Calculated properties

crystal & symmetry & case & functional & remark & result \\
\hline
monoclinic hafnium oxide & - & W in an interstitial position (W(i)), net spin 0 μB at charge +6 and 1 μB at charge +5 & HISS & an unsure charge correction; the host also self-traps holes; such values missed their lab check & vertical transition energy for radiative hole capture, initial charge state +5 0.28 eV; vertical excitation energy from the VBM to the defect level, initial charge state +6 2.33 eV \\
monoclinic zirconia & - & N in an interstitial position (N(i)), net spin 0 μB at charge -1 and 1 μB at charge -2 & HSE06 & a lower electronic state was found; one charge is never the lowest (negative U); the host also self-traps holes; such energies were too low in their lab check & vertical transition energy for radiative hole capture, initial charge state -2 1.29 eV \\
HZO (HfZrO4) & Pc & Mg–vacancy defect pair (Mg(Hf)–V(O)), on the O site with 2 Hf + 2 Zr neighbours at a mean 2.19 Å, net spin 1 μB at charge -1 and 0 μB at charge -2, in a metastable form at charge -1 & HSE06 & the host also self-traps holes; such energies were too low in their lab check & vertical transition energy for radiative hole capture, initial charge state -2 3.40 eV; vertical excitation energy from the VBM to the defect level, initial charge state -1 5.23 eV \\
α-Al2O3 & R-3c & C on O's site next to a vacancy of O, net spin 0 μB at charge +2 and 1 μB at charge +1, in a metastable form at charge +1 & HSE06 & it has rearranged away from the named sites; a lower electronic state was found; such energies were too low in their lab check & vertical emission energy for radiative capture of an electron by the defect in charge state +2 1.75 eV; vertical defect-to-conduction-band transition energy, initial charge +1 6.95 eV; vertical transition energy for radiative hole capture, initial charge state +1 1.16 eV; vertical excitation energy from the VBM to the defect level, initial charge state +2 6.36 eV \\
wurtzite GaN & P63mc & Mn on Ga's site next to S on N's site, net spin 4 μB at charge +1 and 5 μB at charge 0, in a metastable form at charge +1 & HISS & such values missed their lab check & vertical emission energy for radiative capture of an electron by the defect in charge state +1 2.00 eV; vertical defect-to-conduction-band transition energy, initial charge 0 3.54 eV; vertical transition energy for radiative hole capture, initial charge state 0 0.52 eV; vertical excitation energy from the VBM to the defect level, initial charge state +1 2.06 eV \\